CsRb6Na5O12 (Pmm2); PBEsol; directionally averaged hole effective mass (harmonic mean): 3.677 m0
Ga4TeSe2S (Cm, No. 8); r2SCAN+D3(BJ); directionally averaged hole effective mass (harmonic mean): 0.352 m0; Hill shear modulus: 18.81 GPa; Young's modulus E in the Hill approximation: 46.62 GPa; energy relative to the composition-weighted average of Ga4Se3S and Ga4Te3S in their Cm forms: 14.39 meV per atom; ν_VRH: 0.239
Mg2SiSe6S (R3, No. 146); LDA (remark: doubtful); directionally averaged hole effective mass (harmonic mean): 0.922 m0
K3TaSb2O9 (Cmmm); PBEsol (remark: doubtful); directionally averaged hole effective mass (harmonic mean): 1.201 m0
zinc-blende GaAs (F-43m); LDA; directionally averaged hole effective mass (harmonic mean): 0.068 m0; vs measured: hole mass = 0.45 m_e (valence band mass)
TaNbAs2O10 (P4mm, No. 99); PBE (remark: doubtful); directionally averaged hole effective mass (harmonic mean): 2.671 m0
molybdomenite (PbSeO3); r2SCAN+rVV10; directionally averaged hole effective mass (harmonic mean): 2.271 m0
B6P5N (P31m, No. 157); LDA; directionally averaged hole effective mass (harmonic mean): 0.392 m0
Na4O12IBr3 (R3, No. 146); PBE; directionally averaged hole effective mass (harmonic mean): 4.250 m0
MgCd2ZnTe2S2 (P1, No. 1); PBEsol; directionally averaged hole effective mass (harmonic mean): 0.279 m0; energy relative to the composition-weighted average of MgCd2ZnTe4 and MgCd2ZnS4 in their I-4 forms: 21.67 meV per atom
TaV2NbO10 (Amm2); PBE (remark: doubtful); directionally averaged hole effective mass (harmonic mean): 1.788 m0
ZnGeHf2O6 (R3, No. 146); LDA; directionally averaged hole effective mass (harmonic mean): 1.912 m0
Ge2SeTe (P21/m, No. 11); LDA; directionally averaged hole effective mass (harmonic mean): 0.582 m0
InGaAl2Sb4 (I-42m, No. 121); PBEsol; directionally averaged hole effective mass (harmonic mean): 0.089 m0; Hill shear modulus: 27.08 GPa; Young's modulus E in the Hill approximation: 68.95 GPa; highest Γ-point phonon frequency of the simulation cell: 315.6 cm-1; ν_VRH: 0.273; theoretical Vickers hardness (Hv, empirical model): 4.089 GPa
Sb2Te3, 2D slab; PBE+D3 (remark: doubtful); directionally averaged hole effective mass (harmonic mean): 1.267 m0
Ge2SSe (P21/m, No. 11); PBEsol; directionally averaged hole effective mass (harmonic mean): 0.558 m0
KNaSb2O6 (R3, No. 146); r2SCAN (remark: doubtful); directionally averaged hole effective mass (harmonic mean): 4.253 m0
Al5InGa2P2As6 (Pm, No. 6); r2SCAN; directionally averaged hole effective mass (harmonic mean): 0.348 m0
CaMgSe2 (P4/mmm, No. 123); LDA; directionally averaged hole effective mass (harmonic mean): 0.307 m0; Hill shear modulus: 39.85 GPa; Young's modulus E in the Hill approximation: 98.38 GPa; ν_VRH: 0.234; longitudinal sound velocity vl (polycrystalline): 5.264 km/s; polycrystalline transverse sound velocity: 3.100 km/s
LiBiCl2Br2 (Cmmm, No. 65); PBE+D3(BJ); directionally averaged hole effective mass (harmonic mean): 0.720 m0
WMoS2Se2 (Pm), sheet, 1 layer; PBE+D3(BJ); directionally averaged hole effective mass (harmonic mean): 0.568 m0
PtSnMoSe6 (R3, No. 146), 2D slab, 2-layer-thick film; rev-vdW-DF2 (remark: doubtful: the cells may differ in a second way, such as a distortion that only some of them made, so their differences needn't come from the stated change); directionally averaged hole effective mass (harmonic mean): 1.003 m0
YAl2InN4 (Cmmm, No. 65); revTPSS (remark: doubtful); directionally averaged hole effective mass (harmonic mean): 0.590 m0
BiSbS2I2 (Pmc21); PBEsol+D3(BJ); directionally averaged hole effective mass (harmonic mean): 0.377 m0